{"formula": "gaseous As(SMe)3⁺", "case": "doublet, cation of: tris(methanethiolato)arsine", "xc": "ωB97X-D3(BJ)", "energy of zero-point vibrations [eV]": 3.242}
{"formula": "CH3OH* dissociation to CH2OH* and H* on the Ru(10-15) surface with 1.8 preadsorbed EtCp ligands per nm²", "case": "surface cell area 1.69 nm²", "xc": "optB88-vdW//rev-vdW-DF2", "remark": "not checked against measurements", "reaction energy relative to isolated adsorbed species, without coadsorbate interactions [eV]": -0.27}
{"formula": "c-BN", "case": "Ni interstitial migration, path: the lowest for long-range travel, charge +2", "xc": "PBEsol", "remark": "a rival form or path lies close; not checked against measurements", "ΔP_min, lowest principal value of the transition-state elastic dipole tensor less the orientational average of the ground-state one (P > 0 for expansion) [eV]": -14.4, "middle eigenvalue of ΔP = P_saddle − ⟨P_ground state⟩, with ⟨ ⟩ the average over orientations (positive for lattice expansion) [eV]": 5.3, "largest principal value of the saddle-point elastic dipole tensor relative to the orientationally averaged ground-state dipole tensor (positive for lattice expansion) [eV]": 22.4}
{"formula": "Ge dangling bond backed by two Si and one Ge near the interface of SiO2 on relaxed Si0.25Ge0.75(001)", "case": "0.9 Å into the Si0.25Ge0.75 from interface 1, total charge +1, reaction: Ge-H → bare Ge + H in a nearby bond", "xc": "HSE06", "remark": "one path at one site in one model; an end point may not be fully relaxed; the products have a lower arrangement; this method missed its lab check", "product-state energy relative to the isolated neutral passivated site and a hole at the top of the Si0.25Ge0.75 valence band [eV]": 2.22}
{"formula": "3C-GaP", "case": "point defect Sn_P, lowest formation energy configuration for each q", "xc": "HSE06", "remark": "not checked against measurements", "formation energy change ΔE_form of the defect in charge state 0 for a -1.5% hydrostatic change in cell volume [meV]": 131, "formation energy change ΔE_form of the defect in charge state 0 for a +1.5% hydrostatic change in cell volume [meV]": -129, "strain-induced change in formation energy of the defect in charge state 0, most favourable orientation, (001) biaxial strain of -2% [meV]": 135, "strain-induced change in formation energy of the defect in charge state 0, most favourable orientation, (001) biaxial strain of +2% [meV]": -247, "formation energy at -1% strain under [110] uniaxial stress relative to the unstrained crystal, charge state 0, energetically most favourable orientation [meV]": 10, "formation energy at +1% strain under [110] uniaxial stress relative to the unstrained crystal, charge state 0, energetically most favourable orientation [meV]": -68}
{"formula": "single Sn adatom on the Pd(111) surface", "xc": "PBEsol", "remark": "the same calculation in r2SCAN+rVV10 missed its lab check on barriers", "minimum activation energy for surface diffusion by hopping [eV]": 0.137}
{"formula": "Al2O3(1-102) (α phase, clean surface)", "case": "etch step PF3(g) → F (on 1 Al) + PF2 (on 2 Al and 1 O) (PF3 breaking its P-F bond), 1.22 nm² surface cell", "xc": "HSE06-D3(BJ)//r2SCAN+rVV10", "remark": "the saddle covers only a later part of the step", "computed thin-slab energy gap at the reaction saddle point, taking surface states into account [eV]": 5.76}
{"formula": "exchange reaction BBr3(g) + AlI3(g) → BBr2I(g) + AlBrI2(g)", "xc": "transition-state theory with Eckart tunneling on ωB97M-V//ωB97X-D3(BJ)", "remark": "not checked against measurements; overstated, as the saddle lies below the reactants", "log10 of the bimolecular rate constant in cm³/(molecule·s) at 100 °C (high-pressure limit)": -13.4, "log10 of the bimolecular rate constant in cm³/(molecule·s) at 200 °C (high-pressure limit)": -13.9, "log10 of the bimolecular rate constant in cm³/(molecule·s) at 300 °C (high-pressure limit)": -14.2, "log10 of the bimolecular rate constant in cm³/(molecule·s) at 400 °C (high-pressure limit)": -14.4}
{"formula": "amorphous InGaZnO4 generated with a cooling rate of 3 K/ps", "case": "O atom (neighbours Ga at 1.86 Å (which has 4 O), Ga at 1.89 Å (4 O), In at 2.17 Å (4 O); 2.4 Å from the defect) at an O vacancy (charge 0; the missing O was bonded to 2 In and 1 Ga; nearest metals In at 1.4 Å, In at 2.3 Å, Ga at 2.4 Å, In at 3.1 Å and Zn at 3.2 Å)", "xc": "r2SCAN with half a core hole", "remark": "such values missed their lab check; a learned potential made the glass", "ΔE_onset (O K-edge XAS, relative to the same atom without the defect) [eV]": -0.51, "centre-of-gravity shift of the O K-edge absorption spectrum with respect to the same atom in the defect-free cell [eV]": 0.05}
{"formula": "amorphous In-Ga mixed oxide with a molar In-to-Ga ratio of 3:1", "case": "In atom (bonded to 4 O; to 5 O without the defect; 4.00 Å from the defect) at interstitial H (charge -1; as a hydroxyl; nearest metals In at 2.6 Å, In at 2.6 Å, In at 2.9 Å, In at 3.2 Å and In at 3.5 Å)", "xc": "r2SCAN", "remark": "such values missed their lab check, which had only other elements; a learned potential made the glass; metals trap two of the electrons, and in HSE06 such forms are almost never as stable as charge +1; the sign means little, as η is near 1", "quadrupole coupling constant C_Q of ¹¹⁵In [MHz]": 283, "quadrupolar asymmetry": 0.93}
{"formula": "gaseous SiF2(OSiH3)", "case": "name: difluoro(siloxo)silicon", "xc": "binary-encounter-Bethe (BEB) theory on G0W0 levels//ωB97X-D3(BJ)", "remark": "not checked against measurements", "total ionisation cross section σ_ion for 70 eV electrons [Å²]": 9.87, "total ionisation cross section σ_ion for 100 eV electrons [Å²]": 9.99, "total ionisation cross section σ_ion for 200 eV electrons [Å²]": 8.42, "total ionisation cross section σ_ion for 500 eV electrons [Å²]": 5.20, "total ionisation cross section σ_ion for 1000 eV electrons [Å²]": 3.22}
{"formula": "VSi2", "sg": "P6_222", "case": "F interstitial migration", "xc": "RPBE on rescaled r2SCAN geometries", "remark": "not checked against measurements; reaching this path from the most stable site may cost more", "activation energy for migration along [001] neglecting zero-point energy [eV]": 0.48, "activation energy for migration parallel to [001] including r2SCAN zero-point energy [eV]": 0.45}
{"formula": "w-AlN", "case": "Ga_Al–Y_Al, charge +1, spin 1/2, about C1 symmetry, nucleus: N with 3 Al at 1.88 to 1.90 Å and 1 Ga at 1.90 Å, 2.85 Å from the atom with the most spin", "xc": "r2SCAN on HSE06 geometries", "remark": "in a test radical the isotropic part was over 25% off the all-electron value", "a_iso(¹⁴N) [MHz]": 4.23, "nitrogen-14 anisotropic hyperfine parameter (A∥ − a)/2 [MHz]": 4.40}
{"formula": "gas-phase dissociative electron attachment e⁻ + Co(MeCp)H → CoH + MeCp⁻", "xc": "CCSD(T)//ωB97X-D3(BJ)", "remark": "not checked against measurements; spin-contaminated", "thermodynamic threshold energy at 0 K [eV]": 1.96}
{"formula": "aminated m-HfO2(001) (bridging NH2: 3.8 nm⁻², bridging OH: 3.8 nm⁻²)", "case": "band of the rock of NH2 bonded to two Hf (2 modes per cell) at the reacting site after the step N-H* + HfCl4 → N-HfCl3* + HCl, cell area 1.1 nm²", "xc": "r2SCAN+rVV10", "remark": "not checked against measurements; the product may have lower forms; less sure, as it couples to atoms that were held", "absolute IR intensity A per cell (E-field perpendicular to the surface) [km/mol]": 0.2}
{"formula": "cubic ZnS", "case": "point defect Gd_Zn, growth conditions chosen to minimise the dopant's formation energy, chemical potentials of -3 eV (Gd) and 0 eV (Zn) referenced to the elements", "xc": "r2SCAN with HSE06 band edges", "remark": "the guest's 4f shell is frozen; not checked against measurements", "defect formation energy ΔHD,q (q = +1, EF = EV) [eV]": -0.39, "defect formation energy ΔHD,q (q = -1, EF = EV) [eV]": 6.44, "energy of defect formation with the Fermi level at the gap centre [eV]": 1.30}
{"formula": "amorphous In-Zn mixed oxide with a molar In-to-Zn ratio of 1:1", "case": "In atom (bonded to 5 O; 2.66 Å from the defect) at an O vacancy (charge +2; the missing O was bonded to 4 In; nearest metals In at 1.7 Å, In at 2.5 Å, In at 2.7 Å, In at 2.7 Å and Zn at 3.5 Å)", "xc": "HSE06 on r2SCAN geometries", "remark": "such values missed their lab check, which had only other elements; a learned potential made the glass; the structure isn't a minimum in HSE06; the sign means little, as η is near 1", "quadrupole coupling constant C_Q of ¹¹⁵In [MHz]": -219}
{"formula": "PtAl2", "sg": "Fm-3m", "case": "point defect Ca_Pt, Δμi ≤ 0 and vacancy E_f ≥ 0 as the only bounds on the rich limits, no limits from other compounds", "xc": "r2SCAN", "remark": "not checked against measurements", "heat of solution of bulk calcium at the Pt-rich limit [eV]": 3.85, "heat of solution of bulk calcium at the Al-rich limit [eV]": 0.95}
{"formula": "ZrCl4/GaN(10-10)-(NH2,H) with one NH2 on every top Ga and one H on every top N", "case": "adsorbed as the whole molecule, 1.01 per square nanometre", "xc": "r2SCAN+rVV10", "remark": "not checked against measurements", "binding energy to the surface (negative if bound) [eV]": -2.38}
{"formula": "ZrC", "sg": "Fm-3m", "case": "Sb diffusion via vacancies, Zr-site species + V_Zr pair, chemical-potential range cut off by elemental precipitation or spontaneous vacancies, stability against other compounds not imposed", "xc": "r2SCAN", "remark": "this method missed its lab check; a lower path may be missing; diffusion in real samples may be far faster", "activation energy of diffusion with equilibrium vacancies, Zr-rich [eV]": 9.97, "activation energy of diffusion with equilibrium vacancies, C-rich [eV]": 8.83}
{"formula": "4H-SiC with a nitrided SiO2 dielectric on its polar faces", "case": "Si atom (bonded to 3 O at 1.59 to 1.65 Å and 1 N at 1.72 Å; 3.5 Å from the defect's centre; 1.7 Å into the amorphous SiO2 from the interface at the Si face (0001) of 4H-SiC) at interstitial H (charge +1; 1.4 Å into the amorphous SiO2 from the interface at the Si face (0001) of 4H-SiC) in a stack", "xc": "r2SCAN ΔSCF on HSE06 geometries", "remark": "atoms' shifts narrowly missed their lab check; one small model of the interface; the frozen core made Si's shifts 12% too large in test molecules; includes this model's interface dipole", "ΔEB(Si 2p) relative to the mean EB inside the 4H-SiC without the defect [eV]": 2.45}
{"formula": "IrO2/o-Hf0.5Zr0.5O2/IrO2 stack in short circuit ((001)-oriented Pca2_1 film, O-terminated (100) electrodes)", "case": "8 cation planes thick, ordered alloy, rutile IrO2 strained to fit the film, abrupt single-domain model, polarization counted from cubic fluorite, with 1/2 O removed for each outermost cation at its top interface, polarized toward the top interface", "xc": "PBEsol on r2SCAN+rVV10 geometries", "remark": "not checked against measurements; an electrode reconstructed; the film became distorted at an interface; the reference film became distorted at an interface; includes any change in the interface's reconstruction", "formation energy of the O-deficient interface from the stoichiometric one, referenced to O2 at 0 K without correction [eV per O removed]": 2.92}
{"formula": "wurtzite BeO", "sg": "P63mc", "case": "B on Be's site, net spin 0 μB at charge +1 and 1 μB at charge 0", "xc": "HISS", "remark": "one charge is never the lowest (negative U)", "generalized coordinate change ΔQ, charge states +1/0 [amu^½ Å]": 2.81, "largest single-atom relaxation between charge states +1 and 0 [Å]": 0.68}
{"formula": "one Cl atom on free-standing graphene with a divacancy whose 4 rim atoms are replaced by N", "xc": "transition-state theory on HSE06-D3(BJ) on r2SCAN+rVV10 geometries", "remark": "not checked against measurements; a lower site may be missing; the atom probably desorbs more easily than it passes; rough, by a factor of ten or more; no tunnelling", "common logarithm of the rate per second of passage over the barrier through the sheet, from where it lands, at 25 °C": -44.4, "common logarithm of the rate per second of passage over the barrier through the sheet, from where it lands, at 400 °C": -13.3}
{"formula": "antipolar orthorhombic Pbca ZrO2", "case": "lattice-matched to the polar phase's (101) plane under -3% biaxial strain, in its own preferred orientation by energy", "xc": "r2SCAN", "remark": "not checked against measurements", "ΔE vs. polar Pca21 film [meV per formula unit]": -24.6}
{"formula": "Mn in place of Ru at the Σ = 9 (221) symmetric tilt grain boundary (tilt axis [1-10]) in CsCl-type RuAl", "case": "Ru substitutional site, 2.9 Å off the boundary plane, 1 solute/0.80 nm²", "xc": "r2SCAN", "remark": "not checked against measurements", "solute segregation energy, referenced to a substitutional site in bulk RuAl (negative values favour segregation) [eV]": -0.35}
{"formula": "gas-phase dissociation SbCl2(NHtBu)⁻ → SbCl(NHtBu) + Cl⁻", "xc": "ωB97M-V//ωB97X-D3(BJ)", "remark": "not checked against measurements", "energy change on dissociation at 0 K [eV]": 1.40}
{"formula": "the reaction Co(CO)3(NO)* → Co(CO)3* + NO* on Co/Si-terminated CoSi(100) precovered with 3.4 CO per nm²", "case": "1.17 nm² cell", "xc": "rev-vdW-DF2", "remark": "the barrier may be too high, as the path starts above the reactants' lowest state", "length of the breaking Co-N bond in the transition state [Å]": 2.37, "transition-state imaginary-mode wavenumber with immobile slab atoms, sign dropped [cm⁻¹]": 98, "Bader charge on the adsorbate in the transition state (net) [e]": -1.16, "ZPE correction to the forward barrier [eV]": -0.04}
{"formula": "N diffusion in the Σ9 symmetric tilt grain boundary of fcc Cu with (221) boundary plane and [1-10] tilt axis", "xc": "RPBE", "remark": "the same calculation in r2SCAN missed its lab check", "activation energy for diffusion along [1-10] (including any defect formation energy) [eV]": 0.21, "activation energy for diffusion along [11-4] (including any defect formation energy) [eV]": 0.81, "minimum activation energy over directions, referenced to bulk diffusion [eV]": -0.65, "activation enthalpy of s·δ·Dgb relative to volume diffusion, lowest-energy direction [eV]": -1.04}
{"formula": "GeO2 (amorphous)", "case": "reaction Ge-O + HBr → Ge-Br + H-O of one molecule with one Ge-O bond, 3-bond average, typical sites", "xc": "PBE0-D3(BJ) on r2SCAN+rVV10 geometries", "remark": "barely checked against measurements; a learned potential made the glass; probably about 0.2 eV too low, to judge by coupled cluster on molecules; at some sites the attacked bond doesn't fully break; at some sites a higher saddle may lie on the way", "transition-state energy relative to the gas-phase molecule and pristine glass [eV]": 0.73, "E_act with respect to the molecule's most favorable state next to the bond [eV]": 1.04}
{"formula": "N on O's site near the interface of SiO2 on Si(001)", "case": "d = 0.3 Å into Si from interface 2, 2 bonded Si neighbours", "xc": "TASK", "remark": "one site in one model; the same calculation in HSE06 missed its lab check", "Et − Ev (0/-1), Si [eV]": 0.14}
{"formula": "wurtzite GaN co-doped with Zn (25% of cation sites) and W (8.33% of cation sites)", "case": "stress-free, one Ga32Zn12W4N48 SQS, most favourable unconstrained ferroelectric reversal path identified in a cell of 48 f.u.", "xc": "r2SCAN+rVV10", "volume per cation at the transition state [Å^3]": 24.06, "c/a at the transition state": 1.647, "computed band gap (at the transition state) [eV]": 0.40}